Simulation summary

Ca4MgZnO6 in C2/m by r²SCAN (remark: doubtful) => mh* (harmonic average over directions) 1.550 m₀
calcium indium oxide (Ca3InO) in Pm-3m by LDA+U => incompressibility 60 GPa
KBaGaO3 in C2/m by HSE06 => computed band-gap energy 3.77 eV
As1 Bi1 O4 Y4 in Cmmm by LDA => V/N 18.2 Å³ per atom
titanium cobalt hydride (Ti2CoH2) in I4/mmm by PBEsol => incompressibility 168 GPa
TaTiW2 intermetallic in Imm2 by rev-vdW-DF2 => density of states within about 0.2 eV of the Fermi energy 0.918 states/eV per atom, mean magnitude of the group velocity on the Fermi surface 4.187 10⁵ m/s
cesium lanthanum lutetium sulfide (Cs3LaLu2S6) in Cm by r²SCAN => lowest Γ-point phonon frequency excluding acoustic modes (imaginary reported as negative) 52.47 cm^-1, ⟨ε∞⟩ 4.600, directionally averaged long-wavelength refractive index 2.145
magnesium gallium oxide (Mg3Ga2O6) in R3m by r²SCAN => electron effective mass 0.31 m₀
KTlIn2Cl4 in P2/m by vdW-DF2 (remark: doubtful) => mh* (harmonic average over directions) 0.500 m₀
Na1 Sb1 Te2 Zr2 in R-3m by r²SCAN (remark: without LO-TO splitting) => highest phonon wavenumber at q = 0 (without LO–TO splitting) 211 cm^-1
MgTi2Au3 intermetallic in P4/mmm by r²SCAN => formation energy from the elements -0.49 eV atom⁻¹
ordered LaAgZn0.5Hg0.5Ga2 in C222 by LDA => density of states within about 0.2 eV of the Fermi energy 0.350 states/eV per atom